DFT results

At the DFT (r2SCAN) level, FeB-type TiSi (Pnma) (+2% uniaxial strain along [001], other dimensions held) shows an average nearest-neighbour interatomic distance of 2.492 Å, a smallest first-neighbour distance of silicon of 2.402 Å and a longest Si–X distance (X = first-shell neighbor) of 2.779 Å.